TiMnTe4 in P-3m1 by hybrid DFT (HSE06) => calculated band gap E_g 0.00 eV